Ti-doped antipolar orthorhombic Pbca HfO₂ with 12.5% of the cation sites occupied by Ti (coherent with the (111) plane of the polar phase at -2% biaxial strain, in its own most stable orientation, one SQS supercell (Hf₂₈Ti₄O₆₄)) was studied in LDA (remark: not checked against measurements), where its energy difference from the polar Pca2_1 film, E − E_film(Pca2_1) equals -22.1 meV per formula unit.
Ce-doped antipolar orthorhombic Pbca ZrO₂ with 12.5% of the cation sites occupied by Ce (coherent with the (001) plane of the polar phase at +2% biaxial strain, in its own most stable orientation, one SQS supercell (Zr₂₈Ce₄O₆₄)) was studied in r2SCAN (remark: not checked against measurements), where its energy difference from the polar Pca2_1 film, E − E_film(Pca2_1) equals -2.4 meV per formula unit.
Within PBEsol, monoclinic (P21/c) Hf0.5Zr0.5O2 (clamped to the polar phase's (011) plane at -3% biaxial strain, in its own lowest orientation, one quasi-random Hf16Zr16O64 cell) (remark: not checked against measurements) is found to have an energy difference from the polar Pca2_1 film, E − E_film(Pca2_1) of -98.6 meV per formula unit.
Within PBEsol, antipolar orthorhombic (Pbca) HfO2 with Nd on 6.25% of the cation sites and compensating vacancies on 1.56% of the O sites (clamped to the polar phase's (111) plane at -2% biaxial strain, in its own lowest orientation, one quasi-random Hf30Nd2O63 cell) (remark: not checked against measurements) is found to have an energy difference from the polar Pca2_1 film, E − E_film(Pca2_1) of -7.6 meV per formula unit.
Within LDA, Sn-doped antipolar orthorhombic Pbca HfO₂ with 6.25% of the cation sites occupied by Sn (coherent with the (111) plane of the polar phase at +2% biaxial strain, in its own most stable orientation, one SQS supercell (Hf₃₀Sn₂O₆₄)) (remark: not checked against measurements) is found to have an energy difference from the polar Pca2_1 film, E − E_film(Pca2_1) of -4.6 meV per formula unit.
antipolar Pbca-Hf₀.₅Zr₀.₅O₂ with 12.5% of the host cations replaced by yttrium and 3.12% of the oxygen sites left vacant to compensate (coherent with the (001) plane of the polar phase at +2% biaxial strain, in its own most stable orientation, one SQS supercell (Hf₁₄Zr₁₄Y₄O₆₂)) was studied in LDA (remark: not checked against measurements), where its energy difference from the polar Pca2_1 film, E − E_film(Pca2_1) equals -17.0 meV per formula unit.
antipolar Pbca-ZrO₂ with 6.25% of the host cations replaced by barium and 3.12% of the oxygen sites left vacant to compensate (coherent with the (001) plane of the polar phase at -2% biaxial strain, in its own most stable orientation, one SQS supercell (Zr₃₀Ba₂O₆₂)) was studied in PBEsol (remark: not checked against measurements), where its energy difference from the polar Pca2_1 film, E − E_film(Pca2_1) equals -45.8 meV per formula unit.
Within HSE06 on r2SCAN+rVV10 geometries, tetragonal (P42/nmc) HfO2 with Al on 12.5% of the cation sites and compensating vacancies on 3.12% of the O sites (clamped to the polar phase's (111) plane at -2% biaxial strain, in its own lowest orientation, one quasi-random Hf28Al4O62 cell) (remark: the same calculation in r2SCAN+rVV10 missed its lab check; a more distorted form of the stress-free polar phase is lower; the tetragonal cell is distorted, and is tetragonal only on average) is found to have an energy difference from the polar Pca2_1 film, E − E_film(Pca2_1) of -84.1 meV per formula unit.
Within r2SCAN, Er-doped tetragonal (P42/nmc) Hf₀.₅Zr₀.₅O₂ with Er on 6.25% of cation sites and compensating vacancies on 1.56% of O sites (coherent with the (111) plane of the polar phase at -2% biaxial strain, in its own most stable orientation, one SQS supercell (Hf₁₅Zr₁₅Er₂O₆₃)) (remark: the same calculation in r2SCAN+rVV10 missed its lab check; the tetragonal cell is distorted, and is tetragonal only on average) is found to have an energy difference from the polar Pca2_1 film, E − E_film(Pca2_1) of 1.7 meV per formula unit.
La-doped tetragonal (P42/nmc) ZrO₂ with La on 6.25% of cation sites and compensating vacancies on 1.56% of O sites (coherent with the (111) plane of the polar phase at -2% biaxial strain, in its own most stable orientation, one SQS supercell (Zr₃₀La₂O₆₃)) was studied in PBEsol (remark: the same calculation in r2SCAN+rVV10 missed its lab check), where its energy difference from the polar Pca2_1 film, E − E_film(Pca2_1) equals -24.2 meV per formula unit.
Within LDA, antipolar orthorhombic (Pbca) ZrO2 with In on 6.25% of the cation sites and compensating vacancies on 1.56% of the O sites (clamped to the polar phase's (111) plane at -2% biaxial strain, in its own lowest orientation, one quasi-random Zr30In2O63 cell) (remark: not checked against measurements) is found to have an energy difference from the polar Pca2_1 film, E − E_film(Pca2_1) of -14.1 meV per formula unit.
tetragonal Hf₀.₅Zr₀.₅O₂ in P42/nmc with non-compensating O vacancies at 1.56% of the O sites (coherent with the (111) plane of the polar phase at 0% biaxial strain, in its own most stable orientation, one SQS supercell (Hf₁₆Zr₁₆O₆₃)) was studied in HSE06 on r2SCAN+rVV10 geometries (remark: the same calculation in r2SCAN+rVV10 missed its lab check), where its energy difference from the polar Pca2_1 film, E − E_film(Pca2_1) equals 52.1 meV per formula unit.
Sc-doped tetragonal (P42/nmc) HfO₂ with Sc on 6.25% of cation sites and compensating vacancies on 1.56% of O sites (coherent with the (111) plane of the polar phase at +1% biaxial strain, in its own most stable orientation, one SQS supercell (Hf₃₀Sc₂O₆₃)) was studied in PBEsol (remark: the same calculation in r2SCAN+rVV10 missed its lab check; the tetragonal cell is distorted, and is tetragonal only on average), where its energy difference from the polar Pca2_1 film, E − E_film(Pca2_1) equals 37.3 meV per formula unit.
Within PBEsol, polar o-ZrO₂ with 3.12% of the cations replaced by Zn and 1.56% of the O sites left vacant as compensation (coherent with the (111) plane of the polar phase at +2% biaxial strain, in its own most stable orientation, one SQS supercell (Zr₃₁ZnO₆₃)) (remark: not checked against measurements) is found to have an energy difference from the polar Pca2_1 film, E − E_film(Pca2_1) of 0.0 meV per formula unit.
P42/nmc tetragonal HfO₂ containing 12.5% cerium on the metal sites (coherent with the (001) plane of the polar phase at 0% biaxial strain, in its own most stable orientation, one SQS supercell (Hf₂₈Ce₄O₆₄)) was studied in PBEsol (remark: the same calculation in r2SCAN+rVV10 missed its lab check; the tetragonal cell is distorted, and is tetragonal only on average), where its energy difference from the polar Pca2_1 film, E − E_film(Pca2_1) equals 47.0 meV per formula unit.
Within HSE06 on r2SCAN+rVV10 geometries, antipolar orthorhombic (Pbca) Hf0.5Zr0.5O2 with Ga on 12.5% of the cation sites and compensating vacancies on 3.12% of the O sites (clamped to the polar phase's (001) plane at 0% biaxial strain, in its own lowest orientation, one quasi-random Hf14Zr14Ga4O62 cell) (remark: not checked against measurements) is found to have an energy difference from the polar Pca2_1 film, E − E_film(Pca2_1) of 33.9 meV per formula unit.
Within PBEsol, antipolar orthorhombic (Pbca) Hf0.5Zr0.5O2 with Mg on 6.25% of the cation sites and compensating vacancies on 3.12% of the O sites (clamped to the polar phase's (111) plane at 0% biaxial strain, in its own lowest orientation, one quasi-random Hf15Zr15Mg2O62 cell) (remark: not checked against measurements) is found to have an energy difference from the polar Pca2_1 film, E − E_film(Pca2_1) of -10.8 meV per formula unit.
Be-doped tetragonal (P42/nmc) HfO₂ with Be on 3.12% of cation sites and compensating vacancies on 1.56% of O sites (coherent with the (111) plane of the polar phase at +2% biaxial strain, in its own most stable orientation, one SQS supercell (Hf₃₁BeO₆₃)) was studied in LDA (remark: the same calculation in r2SCAN+rVV10 missed its lab check; the tetragonal cell is distorted, and is tetragonal only on average), where its energy difference from the polar Pca2_1 film, E − E_film(Pca2_1) equals -2.5 meV per formula unit.
Within r2SCAN, Zn-doped tetragonal (P42/nmc) Hf₀.₅Zr₀.₅O₂ with Zn on 3.12% of cation sites and compensating vacancies on 1.56% of O sites (coherent with the (111) plane of the polar phase at 0% biaxial strain, in its own most stable orientation, one SQS supercell (Zr₁₆Hf₁₅ZnO₆₃)) (remark: the same calculation in r2SCAN+rVV10 missed its lab check) is found to have an energy difference from the polar Pca2_1 film, E − E_film(Pca2_1) of 36.3 meV per formula unit.
Within PBEsol, the P42/nmc tetragonal modification of ZrO₂ (on a (101) polar-phase template at -3% epitaxial strain, each phase in its own minimum-energy orientation) (remark: the same calculation in r2SCAN+rVV10 missed its lab check) is found to have an energy difference from the polar Pca2_1 film, E − E_film(Pca2_1) of 17.3 meV per formula unit.
antipolar Pbca-HfO₂ with 6.25% of the host cations replaced by yttrium and 1.56% of the oxygen sites left vacant to compensate (coherent with the (111) plane of the polar phase at +2% biaxial strain, in its own most stable orientation, one SQS supercell (Hf₃₀Y₂O₆₃)) was studied in HSE06 on r2SCAN+rVV10 geometries (remark: not checked against measurements), where its energy difference from the polar Pca2_1 film, E − E_film(Pca2_1) equals -5.9 meV per formula unit.